Simulation summary

Nb2Ru (space group P-3m1) / r²SCAN / ΔH_f -0.28 eV atom⁻¹
C2InOTi4 (space group P-6m2) / MACE-MPA-0 (machine-learned potential) / ΔH_f -1.25 eV atom⁻¹
C2TaW (space group Imm2) / BEEF-vdW / ΔH_f -0.18 eV atom⁻¹
Pt2Se5TeTi (space group P3m1) / r2SCAN+rVV10 / ΔH_f -0.65 eV atom⁻¹
AgF6Zr (space group Fm-3m) / DFT-LDA (remark: doubtful: it includes the strain energy of another functional's geometry) / ΔH_f -2.85 eV atom⁻¹
Pt3Tl7 (space group Im-3m) / GGA-PBEsol / ΔH_f -0.07 eV atom⁻¹
Sr2Ag2PtO2Se2 (space group I4/mmm) / r²SCAN / ΔH_f -1.32 eV atom⁻¹
F4HK5 (space group R-3m) / PET-MAD-S 1.6 (machine-learned potential) / ΔH_f -2.43 eV atom⁻¹
BaCaMg4P4 (space group Cmmm) / r²SCAN / ΔH_f -0.99 eV atom⁻¹
MnRu5Si4 (space group P4/mmm) / GGA-PBEsol (remark: not the ground state) / ΔH_f -0.58 eV atom⁻¹
CdPb3S3Se (space group R3m) / SevenNet-0 (machine-learned potential) / ΔH_f -0.53 eV atom⁻¹
AuSi4As2 (space group C2/m) / RPA@r2SCAN / ΔH_f 0.22 eV atom⁻¹